DFT results

With DD-PBE0 on HSE06 geometries, we obtain for the H–F complex (H_i–F_O) in ferroelectric orthorhombic hafnium(IV) oxide (charge -1, spin 1/2, on the O site with 3 Hf at a mean 2.10 Å, about C1 symmetry, nucleus: H with 3 Hf at 1.98 to 2.19 Å, 1 F at 2.09 Å and 1 O at 2.22 Å, part of the defect, 1.98 Å from the atom with the most spin) (remark: this charge is never the stable one; the electron may be partly the host's own) a ¹H isotropic hyperfine coupling constant of -20.1 MHz, an electron–nuclear dipolar coupling A_dip of ¹H (A∥ = A_iso + 2A_dip) of 5.81 MHz and an atomic spin population (Voronoi partitioning) of 0.086 electrons.
With r2SCAN+rVV10, we obtain for the reaction O-Ti(OEt)3* + H → O-Ti(OEt)2* + EtOH (ligand's removal by a hydrogen atom; following O-H* + Ti(OEt)4 → O-Ti(OEt)3* + EtOH; the grafted Ti is bonded to one O of the surface) on α-cristobalite SiO2(101) with a single-silanol surface concentration of 4.9 × 10¹⁴ cm⁻² (lateral cell size 1.63 nm²) a TS bond length of the new H-O bond of 1.43 Å, a TS bond length of the scissile Ti-O bond of 1.95 Å and a lower limit on νi of the TS imaginary mode of 816 cm^-1.